HSE06 ΔSCF on r2SCAN+rVV10 geometries predicts that an N atom (in C2H6N; bonded to 2 C, and to Ga of the surface) of reacted SiH(NMe2)3 (split into C4H12N2Si (on Ga and O), H (on Ga) and C2H6N (on Ga)) on β-Ga2O3 (010) surface without adsorbates (adsorbate coverage of 0.73 per nm²) (remark: not checked against measurements; the surface is metastable, as it has a lower form; other products may be lower) has a chemical shift ΔEb of the N 1s core level relative to N with 2 C and one Si as bonded neighbours in an isolated HSi(NMe2)3 molecule of -0.22 eV.